First-principles data

Q: What does DFT-HSE06 give for BaEuF₄ (space group I4₁/amd, #141)?
A: The computed band-gap energy is 2.63 eV.

Task: estimate the DFT-r2SCAN result for AlNbO₃ (space group P6̄m2, #187).
Answer: computed band-gap energy 1.69 eV

In the lab, Ti2O3 (corundum) shows a band gap of 0.1 eV (approximate, low-temperature semiconducting phase).
Q: What does r2SCAN+U give for Ti₂O₃ (space group Pca2₁, #29)?
A: The computed band-gap energy is 0.89 eV.

Q: What does DFT-HSE06 give for Cu₂ZnSiTe₃S (space group Cm, #8)?
A: The computed band-gap energy is 1.20 eV.

Task: estimate the DFT-HSE06 result for ZnAl2GeN4 (space group Pmn21).
Answer: computed band-gap energy 4.42 eV

Task: estimate the HSEsol result for ZnGe₄Te₅ (space group P3m1, #156).
Answer: computed band-gap energy 0.98 eV

Q: What does optB86b-vdW give for CsLaCuTe₃ (space group Cmcm, #63)?
A: The computed band-gap energy is 0.00 eV.

Task: estimate the DFT-HSE06 result for BeGa2GeP4 (space group I-42m).
Answer: computed band-gap energy 1.83 eV